Calculated properties

Within PBEsol ΔSCF on r²SCAN+rVV10 geometries, a surface Zn atom (bonded to 3 F and O, and to Cl of the adsorbate; 1.4 Å below the adsorbate-free surface's top heavy atom) beside reacted SiH2Cl2 (split into ClFH2Si (with F from the slab, with no bond to the surface) and Cl (on Zn)) on fluorinated wurtzite ZnO(10$\bar{1}$0) with 11.9 F per nm² (coverage 0.75 × 10¹⁴ cm⁻²) (remark: its lab check passed, but had no case like this; the surface is metastable, as it has a lower form; its calibration, in a metal, may not carry over; other products may be lower) is found to have a Zn 2p3/2 binding energy (referenced to the vacuum level of the adsorbate-free surface, calibrated to one measured line) of 1028.47 eV.